PET-OMat-S (machine-learned potential) gives Mn4Co4Si3Ge (space group Pm) a mixing energy relative to MnCoSi and MnCoGe in the Pnma structure of 1.876 meV per atom.